First-principles data

Q: What does DFT (r2SCAN) give for Mo6AlGe (space group Pm-3, no. 200) (remark: doubtful)?
A: The energy of mixing from Mo3Ge and Mo3Al in the Pm-3n structure is -14.15 meV/atom.